subsurface B interstitial at the Si-terminated PtSi(011) surface, a, b, c labelled so that b < a < c, 1.3 B atoms per square nanometre, most stable site no deeper than 2.37 Å | RPBE on rescaled rev-vdW-DF2 geometries (remark: the same calculation in rev-vdW-DF2 missed its lab check on pure metals; a host atom moved far off its site; reference state: metastable, as a structure with a displaced host atom lies lower) | energy relative to B on the surface 0.52 eV
parallel bilayer of GaSe-type InS with its upper layer shifted 5/12 of the cell's long diagonal from AbbA AbbA stacking, sites lettered from the bottom, anions in capitals, AbbA BccB is at 1/3 | r2SCAN+rVV10 (remark: not checked against measurements) | energy relative to AbbA BccB stacking 10.98 meV per unit cell | interlayer spacing between the facing atomic planes 3.087 Å | electrostatic potential step (vacuum above minus below) 11.8 mV
low-cristobalite SiO2(101) with 4.9 single silanol groups per square nanometre, reaction O-Co(acac)2* + H2O → O-Co(OH)(acac)* + Hacac (co-reactant's ligand exchange; following O-H* + Co(acac)3 → O-Co(acac)2* + Hacac; the grafted Co is bonded to one O and one OH of the surface), 1.63 nm² slab cell | r2SCAN+rVV10 (remark: a structure isn't fully relaxed) | length of the new Co-O bond in the product 1.82 Å | length of the new H-O bond in the product 0.99 Å
monoclinic HfO2 (space group P2_1/c), N_i–Nb_Hf complex, charge 0, on the O site with 3 Hf at 2.04 to 2.14 Å, atom: O with 1 N at 1.47 Å, 1 Nb at 2.01 Å and 2 Hf at 2.18 to 2.68 Å, part of the defect | r2SCAN meta-GGA | Bader charge of O (ground state) -0.80 e
alpha-Al2O3 (space group R-3c), V_Al–Zn_Al complex, charge -2, spin 1, about C1 symmetry, nucleus: Al with 6 O at 1.80 to 2.06 Å, 1.87 Å from the atom with the most spin | r2SCAN on HSE06 geometries (remark: the isotropic part lacks core polarization) | isotropic ²⁷Al hyperfine coupling a -9.35 MHz | axial ²⁷Al hyperfine coupling b (A∥ = a + 2b) 0.44 MHz
surface reaction Ir(CH2CHCH2)3_ads → Ir(CH2CHCH2)2(CH2CHCH)_ads + H_ads on Ir(111) with 5.6 × 10¹⁴ cm⁻² of preadsorbed CO, simulation cell of 1.61 nm² in the surface plane | RPBE//rev-vdW-DF2 (remark: the barrier may be too high, as the path starts above the reactants' lowest state; the reactant is unbound in this method, so this means little) | activation barrier from the adsorbed reactant 1.11 eV
wurtzite ZnO (space group P6_3mc), substitutional vanadium on the zinc site, lowest formation energy configuration for each q | r2SCAN meta-GGA (remark: not checked against measurements) | transition level above valence band (+2/+1) 0.80 eV | pressure coefficient of the transition level's height above the valence band (+2/+1) -24 meV/GPa | pressure coefficient of the transition level's depth below the conduction band (+2/+1) 34 meV/GPa
LiRh3 (space group Imm2), monocrystalline with (111) top facet, current flow in the plane of that facet and normal to [10-1], zero surface specularity | r2SCAN + a Boltzmann size-effect model (remark: not checked against measurements; its bulk resistivity comes from a calculation that missed its lab check) | square-wire resistivity at 295 K (5 nm wide) 35.6 μΩ cm | square-wire resistivity at 295 K (10 nm wide) 26.6 μΩ cm | square-wire resistivity at 295 K (20 nm wide) 22.1 μΩ cm